Within DFT-r2SCAN, a (100)-oriented surface of Na2TlNbO4 (sodium thallium niobium oxide) in I-42m, no. 121 (slab thickness = 11.8 Å) is found to have a calculated E_g (direct) of 3.171 eV.
Within DFT-r2SCAN, La8Ru3Pt2 intermetallic in P-1, no. 2 is found to have an electronic DOS in a window of about ±0.4 eV centered on the Fermi energy of 0.671 states/eV per atom.